DFT results

Within DFT-r2SCAN, a (110) slab of Zr4Co in Ibam (10.9 Å film) is found to have a mean nearest-neighbour distance of 2.631 angstrom, a separation of the film's two opposite outermost atomic planes of 9.777 angstrom and a separation of the closest pair of atoms of 2.335 angstrom.
The (101) surface of Sc5RuAu4 in P4/mmm (12.9 Å film) was studied in DFT-r2SCAN, where its work function φ equals 3.60 eV.